We ran r²SCAN on TiAl (space group P-6m2) (at 12 GPa) (remark: without LO-TO splitting) and found that its highest optical phonon frequency at Γ is 399 cm^-1.